{"formula": "CoFeNi6", "sg": "Cmmm, no. 65", "xc": "SevenNet-0 (machine-learned potential)", "cell volume per atom [Å³/atom]": 10.9}